First-principles data

The reaction Si-H* + Ru(tmm)(CO)3 → Si-Ru(CO)3(tmm·H)* (Ru(tmm)(CO)3 = tricarbonyl(trimethylenemethane)ruthenium) on α-cristobalite SiO2(101) with 4.9 Si-H per nm² (1.63 nm² cell, gas at 10 Pa) was studied in transition-state theory on ωB97M-V//r²SCAN+rVV10 (remark: r2SCAN+rVV10 missed its lab check on sticking probabilities; with estimated vibrations), where its lg(r_net / s⁻¹) per site, competing pathways excluded, T = 150 °C equals -26.9, its lg(r_net / s⁻¹) per site, competing pathways excluded, T = 250 °C equals -21.6, its lg(r_net / s⁻¹) per site, competing pathways excluded, T = 350 °C equals -18.0 and its lg(r_net / s⁻¹) per site, competing pathways excluded, T = 450 °C equals -15.4.